{"compound": "reaction Al(CH3)(Cp)* → Al(CH3)* + (Cp)* on Al-terminated γ-TiAl(110)", "method": "RPBE//rev-vdW-DF2", "energy barrier for the surface reaction from the adsorbed initial state [eV]": 0.28}
{"compound": "S substituting for Ni at the Σ5 (310)[001] symmetric tilt grain boundary in CsCl-type NiAl", "system": "1.29 solute atoms per nm²", "method": "r2SCAN meta-GGA", "nearest-neighbour S–Ni spacing (minimum) [Å]": 2.16, "nearest-neighbour S–Al spacing (minimum) [Å]": 2.33, "segregation-induced normal expansion of the grain boundary, relative to the undecorated boundary [Å]": 0.09}
{"compound": "gas-phase dissociative electron attachment e⁻ + GaH2(OtBu) → GaH(OtBu)⁻ + H", "method": "PBE0-D3(BJ)//ωB97X-D3(BJ)", "remark": "not checked against measurements", "thermochemical onset at 0 K [eV]": 1.73}
{"compound": "amorphous indium gallium zinc oxide with an atomic ratio of In:Ga:Zn = 4:2:3", "system": "In atom (bonded to 6 O at 2.10 to 2.43 Å), defect-free, quenched sample 2", "method": "HSE06 on r2SCAN geometries", "remark": "such values missed their lab check, which had only other elements; a learned potential made the glass; the sign means little, as η is near 1", "nuclear quadrupole interaction constant C_Q(¹¹⁵In) [MHz]": 270}
{"compound": "the reaction Ir(EtCp)(cod)* → Ir(EtCp)* + cod* on Ir(111)", "system": "cod: 1,5-cyclooctadiene", "method": "rev-vdW-DF2", "remark": "DFT didn't follow the whole path", "length of the breaking Ir-C bond in the transition state [Å]": 2.33, "absolute value of the transition-state imaginary frequency, frozen slab [cm⁻¹]": 165, "Q_ads^TS (Bader, net) [e]": 0.49, "change in forward activation energy on including zero-point energy [eV]": -0.19}
{"compound": "antipolar orthorhombic (Pbca) HfO2 with uncompensated vacancies on 3.12% of the O sites", "system": "clamped to the polar phase's (001) plane at 0% biaxial strain, in its own lowest orientation, Hf32O62 cell", "method": "r2SCAN+rVV10", "average QTAIM atomic charge of Hf [e]": 2.65, "average QTAIM atomic charge of O [e]": -1.37}
{"compound": "Si3H8* → SiH3SiHSiH3* + H* on Co/Si-terminated CoSi2(110)", "method": "RPBE//rev-vdW-DF2", "remark": "a lower path, on which other bonds change too, may exist; it probably has a faster way to split; only an estimate, as no saddle converged; a reactant or product has no intact minimum", "apparent activation barrier, referenced to the gas-phase reactant [eV]": 0.14}
{"compound": "gas-phase reaction TiMeCl3 → TiCl3 + Me", "method": "ωB97M(2)//PBE0-D3(BJ)", "BDE_298 [kJ/mol]": 224.2}
{"compound": "the coincidence interface of Mo(110) with Ti(0001)", "system": "matched at 15:14 surface cells, rotated by 0.4°, Ti strained by 1.4% and -0.6%", "method": "DFT (PBEsol)", "remark": "the same calculation in r2SCAN missed its lab check; an idealized interface; the partner has distorted; its electronic or magnetic state is unsure", "work of adhesion, W_ad [J m-2]": 5.12}
{"compound": "cyclo[CH(O)CHCHCHCH]* → C5H5* + O* on the Mo(110) surface", "method": "rev-vdW-DF2", "remark": "this method missed its lab check", "energy barrier for the surface reaction from the adsorbed initial state [eV]": 0.22}
{"compound": "an isolated pair of neutral Zr and Au atoms", "system": "lowest electronic state found, relative to the separate atoms", "method": "scalar-relativistic CCSD(T)", "remark": "not checked against measurements", "interatomic potential at 1.3 Å [eV]": 64.13, "interatomic potential at 1.4 Å [eV]": 40.99, "interatomic potential at 1.5 Å [eV]": 25.97, "interatomic potential at 1.6 Å [eV]": 16.22, "interatomic potential at 1.8 Å [eV]": 5.570, "interatomic potential at 2 Å [eV]": 0.497}
{"compound": "SiCl3I adsorbed on Ni-terminated δ-Ni2Si(100) (axes b < a < c)", "method": "rev-vdW-DF2", "remark": "this method missed its lab check on binding energies", "Gibbs free energy change on adsorption (harmonic) at 200 °C and 10 Pa [eV]": 0.01, "Gibbs free energy change on adsorption (harmonic) at 300 °C and 10 Pa [eV]": 0.27, "Gibbs free energy change on adsorption (harmonic) at 400 °C and 10 Pa [eV]": 0.53}